DFT results

Al7 Ga1 O48 Si16 in P1 by r2SCAN+rVV10 → bulk modulus B 57 GPa
Cu1 Sb3 in R-3m by r2SCAN+rVV10 → bulk modulus B 76 GPa
Tb6Ni2Ga in Immm by DFT (r2SCAN) → bulk modulus B 60 GPa
N1 Ti2 Zn1 in Cmcm by DFT (r2SCAN) → bulk modulus B 164 GPa
Ir7 Ru1 in Fm-3m by DFT (r2SCAN) → bulk modulus B 378 GPa
Bi4 Cs1 K4 in C2/m by r2SCAN+rVV10 → bulk modulus B 14 GPa
As2 Ca1 Mg2 in P-3m1 by r2SCAN+rVV10 → bulk modulus B 56 GPa
Er3 Ir2 Li1 in P-3m1 by DFT (r2SCAN) → bulk modulus B 105 GPa